Compound & System & Method & Remark & ¹¹⁵In quadrupolar coupling constant C_Q [MHz] & Electric-field-gradient (EFG) asymmetry η \\
\hline
InGaZnO$_{4}$ (amorphous, low density, 5.53 g/cm³) & In atom (bonded to 4 O; to 5 O without the defect; 2.64 Å from the defect) at an O vacancy holding one H (charge +1; as H on metal; the missing O was bonded to 3 In and 1 Ga; nearest metals Ga at 1.9 Å, In at 2.2 Å, In at 2.4 Å, In at 2.6 Å and Zn at 3.3 Å) & DFT (r2SCAN) & such values missed their lab check, which had only other elements; a learned potential made the glass; includes a lasting rearrangement of the glass; the sign means little, as η is near 1 & -185 & 0.90 \\